Computed values

An In atom (neighbours O at 2.06, 2.10, 2.18, 2.50 and 2.52 Å; H at 1.79 Å; nearest metal Zn at 3.16 Å; 1.79 Å from the defect) at interstitial H (charge -1; as H on metal; nearest metals In at 1.8 Å, In at 1.9 Å, Zn at 2.6 Å, Ga at 2.8 Å and In at 3.4 Å) in low-density amorphous InGaZnO$_4$ (5.24 g/cm³) was studied in LAK on r²SCAN geometries (remark: such values missed their lab check, which had only other elements; a learned potential made the glass; usually not the lowest form at this charge; includes a lasting rearrangement of the glass), where its ¹¹⁵In quadrupolar coupling constant C_Q equals -270 MHz and its EFG asymmetry parameter η equals 0.76.